Calculated properties

Formula	Symmetry	Case	Method	Remark	Result
Ba2PdO3	Immm	(100) surface, 3.9 Å film	r2SCAN meta-GGA	-	calculated smallest direct gap 1.306 eV
Co3Fe	Pm-3m	-	DFT (PBEsol)	-	magnetic moment per atom 1.78 μB/atom
Ni2GaSb(100) surface	Pmn21	7.3 Å thick film	DFT (PBE)	doubtful: it includes the strain energy of another functional's geometry	surface formation energy 1.08 J m-2
rhombohedral Al4C3(11-20) surface	-	6.7 Å thick film	PET-OMAD-S+D3(BJ) (machine-learned potential)	-	surface formation energy 2.40 J m-2
Ge5Si3C4	Pm	Si(C)^{0} (site 3 of 4), simulation box of 24 atoms	GFN1-xTB (tight binding)	-	mean density of states in a window of roughly ±0.4 eV centred on E_F 0.077 states/eV per atom
Mg2Cu2SnSb(100) surface	Pmn21	8.7 Å thick film	DFT (PBEsol)	-	vacuum work function 4.28 eV
TaNbC(11-20) surface	P3m1	6.2 Å thick film	DFT (PBEsol)	-	mean density of states in a window of roughly ±0.2 eV centred on E_F 0.919 states/eV per atom
IrPtO4	P-421m	P(O) (next to 1 Ir and 2 Pt), substituted fraction x = 1/16	DFT (PBE)	-	cell length a 4.634 angstrom; cell parameter along the c axis 6.487 angstrom; average distance from the impurity site to the 3 nearest atoms 2.134 angstrom; change in cell volume per atom 4.266 %